Calculated properties

rhombohedral VZrCN [No. 166] was studied in vdW-DF3-opt1 (remark: doubtful: it includes the strain energy of another functional's geometry), where its formation enthalpy equals -1.13 eV/atom. Within rVV10, monoclinic TiCr$_{2}$TeS$_{5}$ [No. 8] is found to have a formation enthalpy of -0.86 eV/atom. Within HSE06 hybrid DFT, hexagonal YCoGa [No. 189] (remark: doubtful: it includes the strain energy of another functional's geometry) is found to have a formation enthalpy of -0.24 eV/atom. monoclinic TaV$_{2}$N [No. 12] was studied in DFT-LDA (remark: doubtful: it includes the strain energy of another functional's geometry), where its formation enthalpy equals -1.04 eV/atom.